Calculated properties

trigonal VMoTeSSe2 (P3m1, #156), 1/1 superlattice by DFT (r2SCAN) -> magnetization M 0.16 Bohr magnetons per atom
MnFeCoNi (Pmmm), 2 + 2 superlattice by DFT (PBEsol) -> magnetization M 1.93 Bohr magnetons per atom; vs experiment: MnFeCoNi (fcc, Fm-3m): saturation moment per atom = 0.19 μB (as-cast, not at 0 K)
MnFe2Ni (Pmmm) by DFT (PBE) -> magnetization M 2.20 Bohr magnetons per atom
TiVO4 (Pnc2) by SCAN -> magnetization M 0.17 Bohr magnetons per atom
hexagonal FeCrC2 (P-6m2, #187) by BLYP -> magnetization M 0.56 Bohr magnetons per atom
hexagonal NiFeSeTe (P-6m2, #187), 2/2 superlattice by RPBE -> magnetization M 0.61 Bohr magnetons per atom
MnAs (P63/mmc) by DFT (PBEsol) -> magnetization M 1.23 Bohr magnetons per atom; vs experiment: saturation moment per atom = 1.7 μB (NiAs type)
cubic ReScCaSrO6 (F-43m, #216), 1/1 superlattice by DFT (PBEsol) (remark: doubtful) -> magnetization M 0.06 Bohr magnetons per atom